DFT results

## trigonal ordered Cd0.5Zn0.5O (No. 156), (11-20)-oriented surface, t_film = 5.2 Å
PBE+D3(BJ) results
theoretical energy band gap: 1.13 eV

## monoclinic ScAl3O6 (No. 8)
HSE06 results
theoretical energy band gap: 6.23 eV